rock-salt SnTe (Fm-3m), (001) surface, 12.5 Å film by LDA+SOC (remark: doubtful: it includes the strain energy of another functional's geometry) → surface energy 0.29 J/m²
monoclinic hafnium zirconium oxide HfZrO4 (C2/m, #12) by GGA-PBE → lattice constant a 11.95 Å, lattice constant b 3.603 Å, lattice constant c 6.241 Å, density 8.377 g/cm³, β of the conventional cell 100.0 °
Zr2S2TeSe, sheet by GGA-PBE → electron affinity 4.99 eV
orthorhombic Fe-Co-Ni compound Fe2CoNi (Pmmm, #47), (110) facet, 8.1 Å thick layer by r²SCAN → work function 4.94 eV
InGaAs2 (P3m1), neutral As vacancy (next to 4 Ga), 32-atom cell by GGA-PBEsol → mean outward shift of the defect site's first shell of neighbours -0.177 Å, largest shift of a host atom 0.654 Å
monoclinic AlBN2 (Cm, #8), (010) facet, 6.7 Å thick layer by GGA-PBEsol → electron affinity 3.09 eV
rhombohedral B2Al3P4As (R3m, #160), neutral Vac(P) defect (site 3 of 4), 40-atom host supercell, chemical potentials taken from the elemental phases by r2SCAN+D3(BJ) → formation energy 3.59 eV
orthorhombic Mg-Co-Ni compound Mg4CoNi (C222, #21) by EAM (force field) (remark: doubtful: it relaxed to a cell whose proportions differ from the given one's by over 8%) → shear modulus (Hill average) 16.06 GPa, Young's modulus (Hill average) 44.37 GPa, highest zone-centre vibration of the computed cell 319.7 cm⁻¹, energy of mixing from Mg2Ni and Mg2Co in the P6222 structure 0.290 meV/atom
monoclinic molybdenum ruthenium germanide MoRuGe2 (P21, #4) by GGA-PBEsol → lattice constant a 4.892 Å, lattice constant b 4.863 Å, lattice constant c 4.896 Å, density 9.760 g/cm³, mean distance to the nearest neighbour 2.466 Å, β of the conventional cell 90.40 °
β-Ge3N4, neutral Vac(Ge) defect, periodic cell with 28 atoms by r²SCAN → net spin moment of the cell 4 μB, largest spin moment on one atom 0.809 μB
orthorhombic Fe2ThCSi (Cmcm, #63), (100) facet, 3.9 Å thick layer by r2SCAN+rVV10 → density of states within about 0.2 eV of the Fermi level 0.775 states/eV per atom
monoclinic GaInO3 (C2/m, #12) by PBE+D3(BJ) → computed smallest direct gap 1.638 eV; vs experiment: band gap 3.3 eV (β-Ga2O3 type, approximate)
α-TeI by PBE0@PBE → computed band gap 1.83 eV; vs experiment: optical gap 1.32 eV (α, optical)
wurtzite AlP (P63mc), (10-10) surface, 10.0 Å film by GGA-PBEsol → ionization energy 5.72 eV
YScTa2O8 (P1) by DFT-LDA (remark: doubtful: it includes the strain energy of another functional's geometry) → energy of mixing from ScTaO4 and YTaO4 in the Pc structure 38.04 meV/atom
orthorhombic Ge2SSe (Pmc21, #26), 2D sheet, 1 ML by rev-vdW-DF2 → electron affinity 3.50 eV
monoclinic ZnGeO3 (C2/m, #12) by GGA-PBE → formation energy -1.46 eV per atom
monoclinic Ge2SiC3 (Cm, #8) by DFT-LDA (remark: doubtful: it includes the strain energy of another functional's geometry) → formation energy 0.46 eV per atom
rhombohedral Ga2CS (R3m, #160) by GGA-PBEsol → hole mass (harmonic mean over directions) 0.278 m_e, shear modulus (Hill average) 54.06 GPa, Young's modulus (Hill average) 136.8 GPa, elastic constant C11 218.9 GPa, elastic constant C12 69.74 GPa
trigonal Cd3S2Se (P3m1, #156), Cl(Se) defect (site 2 of 2), x_Cl = 25% by PBE0 (remark: doubtful: the moment doesn't fit the electron count, so bands are partly filled on this k-mesh) → computed widest gap near the Fermi level 0.228 eV, computed gap between filled and empty levels 0.000 eV, net spin moment of the cell 0.778 μB, largest spin moment on one atom 0.175 μB
monoclinic gallium aluminum arsenide GaAl3As4 (Cc, #9) by MACE-MPA-0+D3(BJ) (machine-learned potential) → volume 22.8 Å³ per atom
rhombohedral Zn2Cd2SeTe3 (R3m, #160), (11-20) facet, 4.4 Å thick layer by GGA-PBE → mean distance to the nearest neighbour 2.605 Å, distance between the film's outermost nuclei 3.030 Å, shortest distance between two atoms 2.591 Å
Mo3CP2 (R32), O substituting for C, 1 in 4 by GGA-PBEsol → substitution energy -1.15 eV
rhombohedral Ni-Pt compound NiPt (R-3m, #166), (10-10) facet, 4.6 Å thick layer by GGA-PBEsol → work function 5.29 eV